hydroxylated m-HfO2(-111) surface (OH coverage: 2.3 nm⁻² terminal, 2.3 nm⁻² bridging), band of the Ru-C stretch of CH bonded to two C and Ru (mixed with the antisymmetric Hf-O stretch of O bonded to three Hf and Ru; symmetric Hf-O stretch of O bonded to two Hf and Ru; one mode per cell) at the reacting site after the step O-H* + RuCp2 → O-Ru(C5H5)* + CpH, cell covering 1.3 square nanometres | DFT-PBEsol (remark: not checked against measurements; the product may have lower forms; less sure, as it couples to atoms that were held) | integrated IR absorption intensity per cell, polarised along the surface normal: 0.6 km/mol
α-cristobalite SiO2(101) surface with 4.9 single silanol groups per nm², band of the Si-O stretch of OH bonded to Si (mixed with the motion of the slab's own bonds; bend of OH bonded to Si; the higher in wavenumber of 2 such; 7 modes per cell) at the reacting site before the step Zr-O-H* + HfCl4 → Zr-O-HfCl3* + HCl (earlier: ZrCl4 binds at O-H and loses Cl as HCl, then H2O replaces the grafted group's Cl with OH, releasing HCl (three times)), cell covering 1.6 square nanometres | DFT-PBEsol (remark: not checked against measurements; rough, from few k-points) | sum of the two in-plane components of the infrared intensity per cell: 540 km/mol
β-Si3N4(0001) with 6.0 NH2 and 6.0 NH per nm², band of the Hf-N stretch of NH2 bonded to Hf (one mode per cell) at the reacting site before the step N-Hf(NH2)(NEtMe)2* + NH3 → N-Hf(NH2)2(NEtMe)* + HNEtMe (earlier: Hf(NEtMe)4 binds at N-H and loses NEtMe as HNEtMe, then NH3 replaces the grafted group's NEtMe with NH2, releasing HNEtMe), 1.5 nm² cell | r2SCAN+rVV10 (remark: not checked against measurements; less sure, as it couples to atoms that were held) | integrated IR absorption intensity per cell, polarised along the surface normal: 1.3 km/mol
Ge(100)-(2×1) surface made up of H–Ge–Ge–SH dimers with all SH groups on one side of the row, band of the bend of GeH bonded to three Ge (8 modes per cell) at the reacting site after the step S-H* + HfCl4 → S-HfCl3* + HCl, cell covering 1.3 square nanometres | DFT-PBEsol (remark: not checked against measurements; the product may have lower forms; rough, from few k-points) | sum of the two in-plane components of the infrared intensity per cell: 4200 km/mol
amorphous InGaZnO4 surface with 6.9 OH groups per nm², band of the bend of OH bonded to Ga and In (the higher in wavenumber of 2 such; one mode per cell) at the reacting site after the step O-GaMe2* + H2O → O-GaMe(OH)* + CH4 (earlier: GaMe3 binds at O-H and loses Me as CH4), cell covering 1.2 square nanometres | DFT-PBEsol (remark: not checked against measurements; one small patch, and a learned potential made the glass; the product may have lower forms) | integrated IR absorption intensity per cell, polarised along the surface normal: 7.3 km/mol
otherwise uncovered (001) face of silicon in its 2×1 reconstruction, band of the Ge-H stretch of GeH bonded to Ge and two Si (one mode per cell) at the reacting site before the step Cl* + H* → HCl(g) (at the two atoms of one dimer (Ge-Cl and Ge-H)), cell covering 2.4 square nanometres | r2SCAN+rVV10 (remark: not checked against measurements) | integrated IR absorption intensity per cell, polarised along the surface normal: 17 km/mol